SrGe2I3Br3 in Cm by PET-MAD-S 1.6 (machine-learned potential) (remark: doubtful: it includes the strain energy of another functional's geometry) -> energy relative to the composition-weighted average of SrGe2Br6 and SrGe2I6 in their C2/m forms 2.035 meV per atom